Relaxed structures from a DFT study of Si on C's site near the interface of SiO2 on the polar faces of 4H-SiC (model 3)

They can include metastable forms and reference structures, such as a clean host or a free molecule. Learned potentials proposed many of the starting structures, and made any amorphous part.

A periodic cell (C181H16O124Si239, charge -1, net moment 1 μB), relaxed in HSE06:
560
Lattice="10.6704 11.089 0 -11.524 11.089 0 -0.2774 0.1456 26.3739" pbc="T T T"
C 7.624 11.942 0.532
C 4.111 4.483 0.619
C 3.296 7.495 0.552
C 5.447 9.664 0.583
C 3.686 15.585 0.618
C 2.862 18.569 0.588
C 0.051 0.104 0.651
C -0.957 3.037 0.727
C 1.157 5.231 0.744
C -5.588 9.651 0.683
C -3.491 11.881 0.681
C -6.499 12.614 0.719
C 4.594 12.625 0.711
C -1.396 14.099 0.743
C -4.398 14.85 0.691
C 6.704 14.86 0.666
C -0.038 19.197 0.72
Si -1.376 20.486 0.728
C 1.969 2.193 0.775
C -1.8 5.976 0.794
C -4.781 6.716 0.765
C 6.308 6.701 0.786
C 0.338 8.174 0.795
C -2.582 8.987 0.821
C -8.696 10.414 0.807
C 2.407 10.416 0.835
C -0.389 11.142 0.75
C 1.529 13.271 0.765
C 0.723 16.302 0.765
C -2.241 17.057 0.826
C 8.411 8.91 1.016
Si 7.17 10.203 1.04
Si -1.309 1.274 1.232
Si 0.736 3.508 1.348
Si -2.248 4.249 1.321
Si 2.868 5.746 1.255
Si -6.083 7.943 1.305
Si 5.021 7.953 1.281
Si -6.923 10.884 1.284
Si 4.177 10.896 1.277
Si -1.753 12.352 1.285
Si -4.792 13.114 1.323
Si 6.311 13.12 1.29
Si -7.812 13.837 1.271
Si 3.282 13.845 1.256
Si -2.68 15.328 1.337
Si -5.687 16.065 1.319
Si 5.418 16.079 1.304
Si 2.434 16.832 1.275
Si -0.103 6.459 1.372
Si -3.066 7.21 1.351
Si 2.04 8.658 1.361
Si -0.864 9.446 1.414
Si -3.922 10.186 1.374
Si 0.297 14.585 1.354
Si -0.537 17.544 1.389
Si -3.519 18.271 1.432
Si 1.598 19.747 1.365
Si -9.926 11.612 1.603
Si 1.192 11.634 1.629
C -1.311 1.323 3.173
C 0.762 3.518 3.236
C -2.243 4.239 3.216
C 2.869 5.717 3.171
C -3.076 7.217 3.235
C -6.076 7.946 3.201
C 4.955 7.889 3.192
C -3.93 10.158 3.245
Si 7.192 10.153 3.2
C -6.928 10.884 3.199
C 4.09 10.905 3.2
C -1.8 12.349 3.207
C -4.799 13.1 3.211
C 6.284 13.179 3.189
C -7.801 13.844 3.186
C 3.286 13.857 3.179
C 0.316 14.581 3.244
C -2.664 15.28 3.23
C -5.674 16.046 3.211
C 5.426 16.097 3.193
C 2.459 16.82 3.185
C 1.652 19.743 3.25
C -0.099 6.459 3.255
C 2.039 8.661 3.256
C -0.92 9.419 3.289
C -0.523 17.537 3.266
C -3.495 18.179 3.302
C -1.262 20.467 3.255
C -9.907 11.624 3.399
C 1.155 11.633 3.418
Si 2.459 4.001 3.83
Si -3.521 5.476 3.835
Si 4.553 6.183 3.828
Si -4.37 8.429 3.849
Si -5.226 11.379 3.849
Si -3.085 13.572 3.844
Si 8.023 13.59 3.832
Si -6.093 14.329 3.831
Si 5.001 14.386 3.815
Si 2.025 15.096 3.834
Si 4.153 17.318 3.831
Si 0.34 1.816 3.89
Si -0.531 4.736 3.859
Si 1.609 6.94 3.867
Si -1.37 7.692 3.88
Si 6.668 8.187 3.929
Si -7.344 9.165 3.858
Si 3.739 9.164 3.866
Si 0.765 9.88 3.944
Si -2.217 10.642 3.876
Si 9.159 10.677 3.908
Si 5.708 11.542 3.919
Si -8.187 12.126 3.88
Si 2.871 12.145 3.89
Si -0.133 12.881 3.913
Si -0.962 15.821 3.868
Si -3.939 16.49 3.871
Si 1.183 18.036 3.867
Si -1.786 18.81 3.872
Si 0.354 20.938 3.91
C 2.463 3.999 5.736
C -3.519 5.473 5.733
C 4.582 6.206 5.732
C -4.372 8.423 5.743
C -5.223 11.376 5.743
C -3.087 13.586 5.744
C 8.011 13.593 5.737
C -6.083 14.334 5.729
C 5.013 14.353 5.719
C 2.032 15.09 5.737
C 4.159 17.307 5.73
C 0.329 1.79 5.779
C -0.525 4.737 5.755
C 1.612 6.947 5.763
C -1.376 7.691 5.771
C 6.709 8.383 5.802
C -7.35 9.169 5.756
C 3.742 9.171 5.766
C 0.762 9.896 5.82
C -2.227 10.639 5.768
C 8.912 10.657 5.804
C 5.84 11.412 5.796
C -8.193 12.129 5.769
C 2.89 12.135 5.777
C -0.112 12.873 5.793
C -0.955 15.822 5.764
C -3.949 16.532 5.763
C 1.185 18.04 5.764
C -1.807 18.776 5.785
C 0.355 20.985 5.813
Si 7.166 10.147 6.341
Si 5.438 16.076 6.347
Si 0.76 3.51 6.382
Si -2.233 4.237 6.352
Si 2.886 5.715 6.377
Si -0.094 6.46 6.386
Si -3.087 7.196 6.365
Si -6.081 7.935 6.369
Si 5.003 7.92 6.396
Si 2.042 8.664 6.41
Si -0.952 9.409 6.412
Si -3.94 10.143 6.369
Si -6.926 10.888 6.379
Si 4.155 10.896 6.405
Si -9.91 11.632 6.394
Si 1.178 11.639 6.407
Si -1.812 12.364 6.388
Si 9.3 12.375 6.394
Si -4.801 13.102 6.352
Si 6.295 13.126 6.368
Si -7.784 13.855 6.367
Si 3.312 13.864 6.367
Si 0.329 14.601 6.387
Si -2.657 15.315 6.369
Si -5.662 16.06 6.358
Si 2.459 16.812 6.373
Si -0.525 17.554 6.387
Si -3.506 18.264 6.388
Si 1.619 19.758 6.406
Si -1.358 20.495 6.416
C -2.224 4.247 8.237
C -3.081 7.2 8.25
C 7.16 10.136 8.246
C -4.803 13.102 8.235
C 6.297 13.114 8.246
C 3.308 13.859 8.25
C -2.648 15.327 8.249
C -5.665 16.068 8.244
C 5.438 16.074 8.236
C -1.375 1.285 8.269
C 0.763 3.512 8.274
C 2.881 5.721 8.269
C -0.089 6.472 8.278
C -6.085 7.93 8.259
C 5.001 7.925 8.278
C 2.034 8.67 8.301
C -0.951 9.415 8.303
C -3.939 10.136 8.258
C -6.934 10.888 8.263
C 4.154 10.887 8.28
C -9.918 11.641 8.295
C 1.177 11.638 8.301
C -1.807 12.362 8.263
C -7.792 13.857 8.25
C 0.337 14.597 8.277
C 2.459 16.81 8.265
C -0.512 17.558 8.283
C -3.505 18.279 8.269
C 1.613 19.758 8.3
C -1.369 20.501 8.312
Si -3.937 3.755 8.837
Si -4.367 14.837 8.835
Si 2.04 2.278 8.915
Si -0.948 3.003 8.876
Si 4.15 4.484 8.888
Si 1.181 5.235 8.911
Si -1.796 5.976 8.877
Si -4.787 6.71 8.864
Si 6.309 6.706 8.871
Si 3.302 7.433 8.93
Si 0.33 8.191 8.944
Si -2.653 8.911 8.917
Si -5.652 9.654 8.88
Si 5.448 9.653 8.88
Si -8.64 10.398 8.911
Si 2.453 10.396 8.922
Si -0.535 11.141 8.931
Si 10.565 11.142 8.928
Si -3.515 11.866 8.86
Si 7.586 11.867 8.855
Si -6.522 12.621 8.867
Si 4.578 12.624 8.871
Si 1.616 13.368 8.917
Si -1.374 14.085 8.877
Si 3.727 15.576 8.884
Si 0.757 16.325 8.911
Si -2.217 17.061 8.886
Si 2.882 18.524 8.919
Si -0.092 19.279 8.947
Si -3.075 19.999 8.914
C -3.933 3.756 10.699
C -4.778 6.714 10.741
C -3.521 11.855 10.731
C 7.577 11.855 10.728
C -4.362 14.84 10.697
C -5.206 17.8 10.747
C -0.114 0.064 10.84
C -0.948 2.993 10.754
C 4.143 4.487 10.78
C 1.175 5.241 10.811
C -1.778 5.982 10.762
C 3.295 7.43 10.837
C -2.642 8.902 10.83
C -5.655 9.648 10.765
C 5.443 9.647 10.765
C -8.643 10.404 10.807
C 2.451 10.402 10.813
C -0.542 11.151 10.84
C -6.532 12.622 10.751
C 4.566 12.622 10.753
C -9.48 13.376 10.825
C 1.619 13.375 10.825
C -1.373 14.076 10.754
C 3.719 15.577 10.777
C 0.752 16.328 10.811
C -2.201 17.067 10.769
C 2.873 18.52 10.83
C -3.067 19.99 10.83
C 0.335 8.208 10.865
C -0.088 19.295 10.868
Si -2.215 4.247 11.306
Si -5.223 4.985 11.297
Si -4.803 13.108 11.272
Si 6.296 13.109 11.271
Si -2.642 15.332 11.304
Si -5.651 16.071 11.298
Si 0.739 3.516 11.407
Si -3.074 7.156 11.43
Si -6.074 7.917 11.382
Si 5.023 7.916 11.384
Si -3.944 10.135 11.378
Si 7.156 10.135 11.376
Si -6.928 10.89 11.382
Si 4.17 10.888 11.382
Si -9.919 11.648 11.432
Si 1.177 11.648 11.434
Si -1.859 12.379 11.423
Si 9.24 12.381 11.419
Si 0.313 14.604 11.406
Si -3.499 18.244 11.43
Si 2.87 5.7 11.474
Si -0.087 6.477 11.459
Si -9.047 8.696 11.487
Si 2.047 8.695 11.492
Si -0.95 9.436 11.511
Si -7.764 13.866 11.463
Si 3.335 13.868 11.462
Si 2.446 16.791 11.47
Si -0.511 17.565 11.462
Si -1.374 20.525 11.509
C -2.187 4.259 13.128
C -5.242 4.991 13.111
C -4.809 13.087 13.081
C 6.289 13.088 13.08
C -2.615 15.345 13.125
C -5.669 16.078 13.111
C 7.14 10.11 13.249
C 0.709 3.524 13.287
C -6.069 7.884 13.255
C 5.028 7.882 13.257
C -3.957 10.111 13.252
C -6.908 10.886 13.264
C 4.187 10.884 13.263
C -9.919 11.684 13.315
C 1.177 11.685 13.315
C -1.915 12.394 13.348
C 9.182 12.395 13.346
C 0.282 14.614 13.286
C 2.864 5.679 13.433
C -0.061 6.493 13.379
C -3.07 7.108 13.355
C -9.015 8.728 13.422
C 2.08 8.727 13.427
C -7.728 13.874 13.443
C 3.369 13.876 13.441
C 2.437 16.771 13.43
C -0.487 17.581 13.381
C -3.496 18.196 13.355
C -0.944 9.465 13.472
C -1.37 20.554 13.471
Si 0.237 1.802 13.832
Si -2.816 2.659 13.845
Si -4.357 8.354 13.83
Si 6.741 8.353 13.828
Si -5.202 11.424 13.756
Si 5.894 11.422 13.751
Si -0.19 12.892 13.832
Si -3.244 13.747 13.845
Si -0.582 4.767 13.884
Si -3.562 5.267 13.867
Si 4.633 6.14 13.853
Si -8.164 12.117 13.908
Si 2.933 12.118 13.904
Si -5.875 14.392 13.874
Si 5.222 14.393 13.872
Si -1.011 15.855 13.883
Si -3.988 16.355 13.866
Si 4.206 17.232 13.852
Si 2.389 3.917 14.032
Si 1.65 7.001 14.032
Si -1.384 7.687 14.005
Si -7.241 9.166 13.95
Si 3.857 9.164 13.954
Si -2.322 10.666 13.988
Si 8.775 10.666 13.985
Si 1.962 15.009 14.029
Si 1.224 18.093 14.03
Si -1.81 18.777 14.006
Si -10.291 10 14.058
Si 0.805 10.001 14.059
C -3.937 3.732 15.087
C -4.363 14.82 15.087
O 0.087 1.879 15.443
O -5.082 11.644 15.371
O 6.004 11.633 15.365
O -0.342 12.973 15.444
O -0.878 4.846 15.518
O -6.244 5.942 15.464
O 4.858 5.933 15.463
H -1.404 7.658 15.487
O -4.388 8.255 15.455
O 6.712 8.254 15.453
O -8.104 11.935 15.53
O 2.99 11.942 15.526
O -1.319 15.929 15.514
H -1.83 18.748 15.488
O -6.864 9.147 15.58
O 4.233 9.139 15.584
O -2.645 10.687 15.622
O 8.449 10.686 15.618
O 2.05 3.64 15.663
O 1.77 7.202 15.671
O -10.086 10.254 15.704
O 1.007 10.259 15.703
O 1.622 14.735 15.661
O 1.343 18.304 15.667
H -3.935 3.724 16.171
H -4.36 14.814 16.172
Si -3.995 11.106 16.434
Si 7.096 11.103 16.426
Si 1.012 2.656 16.506
Si -5.544 8.747 16.474
Si 5.557 8.74 16.474
Si 0.584 13.753 16.505
Si -9.13 11.265 16.582
Si 1.963 11.274 16.577
Si -0.569 4.896 17.102
Si 4.72 6.042 17.058
Si -1.009 15.988 17.098
Si 4.277 17.145 17.057
Si 1.874 6.768 17.225
Si 1.434 17.867 17.221
O 6.302 9.947 17.259
O -4.797 9.951 17.261
O -9.824 12.544 17.321
O 1.271 12.552 17.319
O -3.641 12.298 17.443
O 7.44 12.31 17.418
O 0.011 3.44 17.504
O 0.607 5.878 17.508
O 3.187 5.885 17.48
O -5.886 7.538 17.487
O 5.227 7.526 17.485
O -0.417 14.537 17.503
O 0.161 16.982 17.49
O 2.744 16.98 17.475
O -8.383 10.546 17.805
O 2.716 10.557 17.796
O -6.011 15.94 17.783
O 5.068 15.962 17.793
O -1.749 5.505 18.032
O -2.188 16.59 18.033
O 1.843 7.865 18.413
O 1.404 18.954 18.417
Si -3.931 12.745 18.945
Si 7.145 12.761 18.916
O -4.478 14.263 19.013
O 6.588 14.273 18.984
Si -5.785 15.198 19.199
Si 5.296 15.213 19.203
Si -1.465 6.322 19.432
O -0.573 7.691 19.399
Si -8.519 10.551 19.418
Si 2.586 10.565 19.407
Si -1.885 17.378 19.448
O -1 18.751 19.423
O 6.073 11.78 19.645
O -7.044 14.28 19.635
Si 0.927 8.245 19.707
O -5.011 11.772 19.673
O -2.53 12.635 19.747
O 8.552 12.686 19.703
O 4.032 14.309 19.652
Si 0.495 19.323 19.721
O -9.939 9.846 19.83
O 1.17 9.854 19.821
O -2.925 6.759 19.938
O -7.274 9.635 19.916
O 3.841 9.655 19.888
O -8.452 12.047 20.049
O 2.637 12.06 20.043
O -3.333 17.795 19.997
O -5.076 5.246 20.323
O -5.52 16.333 20.312
O -0.702 5.273 20.41
O 5.9 7.905 20.433
O -1.103 16.298 20.379
O -5.226 7.897 20.468
Si -4.307 6.602 20.744
Si -7.673 13.283 20.758
Si 3.413 13.293 20.764
Si -4.745 17.68 20.757
Si -6.324 8.947 21.025
Si 4.794 8.949 20.984
O 1.366 7.654 21.161
O 0.951 18.734 21.169
Si -5.246 11.695 21.286
Si 5.849 11.699 21.26
Si 8.628 12.788 21.307
Si -2.457 12.742 21.352
O -1.709 3.208 21.715
O -5.519 10.168 21.74
O 5.585 10.169 21.716
O -6.492 12.641 21.664
O 4.6 12.64 21.652
O -8.604 14.144 21.747
O -2.074 14.236 21.748
Si -0.766 4.498 21.823
O 2.477 14.141 21.765
Si -1.19 15.572 21.818
O 9.742 11.813 21.906
O 7.184 12.334 21.909
O -7.266 8.122 22.03
O 3.844 8.096 21.955
O -1.385 11.731 21.995
O -3.909 12.314 21.954
O 2.765 5.695 22.07
O 2.359 16.787 22.086
O -3.937 6.463 22.312
Si 2.493 7.28 22.266
O -4.45 17.539 22.341
Si 2.057 18.367 22.297
O 0.677 4.128 22.415
O 0.248 15.255 22.453
Si 2.276 4.252 22.614
Si 1.85 15.351 22.631
O -1.987 16.552 22.79
O -1.494 5.458 22.876
O -2.558 20.702 23.022
O -2.328 9.657 23.267
Si 9.6 11.078 23.336
Si -2.864 6.045 23.433
Si -3.335 17.12 23.426
Si -1.574 11.075 23.451
O 2.11 7.619 23.836
O 1.631 18.678 23.862
O -11.134 11.303 24.001
O -0.104 11.057 24.116
O 2.676 4.192 24.193
O 2.251 15.289 24.212
O -2.368 7.321 24.267
O 8.535 11.791 24.323
O -2.82 18.376 24.256
Si -3.003 8.765 24.432
Si -3.051 19.945 24.387
O -3.52 5.106 24.536
O -4.606 8.647 24.536
O 4.221 8.953 24.538
O -2.48 11.916 24.476
O 6.887 13.659 24.547
O -3.921 16.105 24.51
O 5.83 11.28 24.632
O -6.304 15.068 24.65
O 4.795 15.101 24.643
O 6.88 9.001 24.71
O -7.096 9.087 24.689
O -5.128 11.127 24.685
O -4.291 13.556 24.672
O 4.121 6.327 24.754
O 3.676 17.459 24.763
Si 3.281 7.7 25.013
Si 3.897 4.76 25.121
Si -7.89 7.709 25.058
Si 5.489 9.754 25.131
Si 7.157 12.167 25.057
Si 3.473 15.882 25.124
Si -5.69 9.686 25.206
Si -3.913 12.098 25.203
Si -4.796 14.963 25.215
Si 6.31 15 25.189
O -1.988 20.537 25.411
Si -10.655 11.598 25.506
Si 0.409 11.485 25.577
O 1.442 2.054 25.726
O 0.951 13.053 25.737
O -2.529 9.43 25.814
O 1.756 10.549 25.795
O -9.346 10.608 25.768
H -1.193 3.229 26.004
H 0.814 5.367 26.021
H -5.034 6.863 26.045
H 4.312 12.748 25.988
H -6.777 12.756 25.995
H -1.635 14.266 26.02
H 0.386 16.442 26.042
H -0.143 19.157 26.025
H -2.046 6.142 26.079
H 6.113 6.855 26.068
H 0.054 8.326 26.073
H -2.509 17.246 26.11
